First-principles data

PBEsol ΔSCF on r2SCAN geometries predicts that a Bi substitutional on Si in β-silicon nitride (charge +1, atom: Bi with 4 N at 2.02 to 2.04 Å, part of the defect) (remark: such values missed their lab check, which had only other elements; the frozen core may make Bi's shifts too large; less sure, as charge may have moved towards the hole) has a core-level Bi 4f binding-energy shift (relative to Bi on Si's site at charge -1) of 1.94 eV.

HSE06 ΔSCF on r2SCAN geometries gives a C interstitial complexed with Bi on a lattice site in silicon (charge +1, atom: Bi with 4 Si at 2.64 to 2.76 Å, part of the defect) (remark: such values missed their lab check, which had only other elements; one k-point can split like atoms by about 0.3 eV; the frozen core may make Bi's shifts too large) a core-level Bi 4f binding-energy shift (relative to Bi on Si's site at charge +1) of -0.06 eV.